Calculated properties

Calculations on Al2CuIr2CoV2 [P-4m2] with r2SCAN yield a field gradient's asymmetry (Cu) of 0.00, a quadrupole coupling size (Cu) of 0.967 MHz, a highest NQR line (Cu) of 0.483 MHz, a field gradient Vzz (Al) of -0.29 ×10²¹ V/m², a field gradient's asymmetry (Al) of 0.95 and a quadrupole coupling size (Al) of 1.03 MHz.

Calculations on FeMn [P4/nmm] with r2SCAN yield a mean Bader charge (Mn) of 0.10 e and a mean Bader charge (Fe) of -0.10 e.